Simulation summary

formula	system	method	remark	reaction energy of the conversion [eV]
bare CoO(100)	reaction Co* + BF3(g) → [1 B in Co's place, with 1 F adsorbed]* + CoF2(g) at a top Co atom (originally bonded to 5 O), 1.42 nm² cell	HSE06-D3(BJ)//r2SCAN+rVV10	not checked against measurements	2.42